Calculations on an In atom (bonded to 5 O; to 6 O without the defect; 2.45 Å from the defect) at an O vacancy holding one H (charge +1; as H on metal; the missing O was bonded to 3 In and 1 Ga; nearest metals Ga at 1.9 Å, In at 2.5 Å, In at 2.5 Å, In at 2.6 Å and Ga at 3.3 Å) in amorphous InGaZnO4 of low density (5.53 g/cm³) with HSE06 on r2SCAN geometries (remark: such values missed their lab check, which had only other elements; a learned potential made the glass) yield an indium-115 quadrupolar coupling C_Q of 440 MHz.